| Crystal | Space group | Case | Theory | Mean nearest-neighbor separation [Å] | Slab thickness d between the centres of the outermost atoms [Å] | Minimum interatomic distance [Å] |
|---|---|---|---|---|---|---|
| (11-20) SnGeSTe surface | R3m | thickness t = 4.2 Å | DFT-PBEsol | 2.559 | 2.035 | 2.412 |
| (10-10) intermetallic ReRu surface | P-3m1 | thickness t = 9.5 Å | DFT-PBE | 2.644 | 7.726 | 2.630 |
| SrAl2Si2 | P-3m1 | (10-11) surface, 6.5 Å film | DFT-PBE | 2.585 | 5.999 | 2.396 |
| (010) In3AsSb2 surface | Imm2 | thickness t = 13.5 Å | DFT-r2SCAN | 2.711 | 11.90 | 2.624 |
| Li2TaNbO6 (lithium tantalum niobium oxide) | Amm2 | (010) facet, thickness t = 13.3 Å | DFT-PBE | 1.898 | 12.68 | 1.781 |
| (010) ZrWN2O2 surface | Pc | thickness t = 10.2 Å | DFT-PBE | 1.937 | 9.838 | 1.777 |
| HfMoAs4 (hafnium molybdenum arsenide) | Cm | (010) facet, thickness t = 10.1 Å | DFT-PBEsol | 2.551 | 8.626 | 2.447 |
| NbVO5 (niobium vanadium oxide) | Pmn2_1 | (100) facet, thickness t = 9.3 Å | DFT-PBE | 1.749 | 8.487 | 1.601 |
| (100) intermetallic CoCuAl2 surface | Pmn2_1 | thickness t = 6.2 Å | DFT-PBEsol | 2.426 | 4.387 | 2.327 |
| ZrTi2N3 | Immm | (010) surface, 8.8 Å film | DFT-PBE | 2.095 | 6.643 | 2.021 |
| TiSe (titanium selenide) | Pnma | (100) facet, thickness t = 6.4 Å | DFT-PBEsol | 2.482 | 6.643 | 2.443 |
| GeSi2N4 | P21/m | (010) surface, 7.4 Å film | DFT-PBEsol | 1.708 | 6.519 | 1.610 |